1. Ag1 Ba5 (P4/mmm): DFT (PBEsol) density of states within about 0.4 eV of the Fermi level 1.378 states/eV per atom
2. Al3 Nb1 Ru6 Ti2(10-10) slab (P-3m1), 11.1 Å slab: DFT (PBEsol) surface energy 2.87 J/m2
3. Ni5AsTe2 (I4/mmm), sheet, 2 layers: rMS-RPBEl work function 4.02 eV
4. Mn2V2O7 (P-1), neutral V-on-Mn antisite, 66-atom cell: MS-PBEl net spin moment of the cell 58 μB, largest spin moment on one atom 4.445 μB
5. Ti2TaSi6 (C222), Nb substituting for Ta, 1 in 4: rev-vdW-DF2 (remark: doubtful: it includes the strain energy of another functional's geometry) substitution energy -0.18 eV
6. IrO2 (Pa-3), Se substituting for Ir, 1 in 16: PET-OMat-S (machine-learned potential) substitution energy 1.66 eV
7. Co5 Ni1 Ru1 (R3m): PET-OMat-S (machine-learned potential) shear modulus (Hill average) 103.2 GPa, Young's modulus (Hill average) 261.2 GPa, elastic constant C11 364.8 GPa, elastic constant C12 128.2 GPa, elastic constant C13 81.33 GPa, elastic constant C33 361.8 GPa
8. HfPd3Ga2 (P-3m1), neutral Pd vacancy (next to 7 Ga, 1 Hf and 6 Pd), 36-atom cell: hybrid DFT (HSE06) density of states within about 0.4 eV of the Fermi level 0.343 states/eV per atom